Crystal, Case, Theory, Remark, Result
"Pca2_1 HfO2:(Gd,Ti) with 6.25% Gd and 3.12% Ti on the cation sublattice and 1.56% charge-compensating V_O on the O sublattice", "stress-free, one quasi-random Hf29Gd2TiO63 cell, lowest unconstrained path found for polarization reversal in 32 formula units", DFT (LDA), not checked against measurements, switching barrier 24.6 meV per formula unit
polar orthorhombic (Pca21) Hf0.5Zr0.5O2 with Pb on 3.12% of the cation sites and compensating vacancies on 1.56% of the O sites, "stress-free, one quasi-random Zr16Hf15PbO63 cell, uniform polarization reversal with the polar and spacer layers swapping roles", r2SCAN+rVV10, not checked against measurements; another path to the same state is lower, switching barrier 99.3 meV per formula unit
polar orthorhombic (Pca21) ZrO2 with Sc on 6.25% of the cation sites and compensating vacancies on 1.56% of the O sites, "(001) film at +2% biaxial strain, one quasi-random Zr30Sc2O63 cell, uniform polarization reversal with oxygen crossing the cation planes, through Pbcm", DFT (PBEsol), not checked against measurements, "switching barrier 140.2 meV per formula unit; energy of the reversed state relative to the start, with the dopants left in place 1.8 meV per formula unit; spontaneous polarization (half the charge switched along c) 68.8 μC/cm²"
Ti-alloyed polar Pca2₁ ZrO2 with Ti on 6.25% of cation sites, "(111) film at -3% biaxial strain, one quasi-random Zr30Ti2O64 cell, uniform polarization reversal with oxygen crossing the cation planes, through Pbcm", DFT (PBEsol), not checked against measurements, "switching barrier 91.5 meV per formula unit; energy of the reversed state relative to the start, with the dopants left in place -5.7 meV per formula unit; spontaneous polarization (half the charge switched along c) 64.7 μC/cm²"